Simulation summary

Compound, Method, Remark, "Reaction energy E_rxn, non-interacting separate adsorbates [eV]"
reaction Rh(CH3CH(CH2)CH3)(CO)2* → Rh(CH3C(CH2)CH3)(CO)2* + H* on Al/Rh-terminated RhAl(110), r2SCAN+rVV10//rev-vdW-DF2, this method puts whole depositions too far uphill, -0.92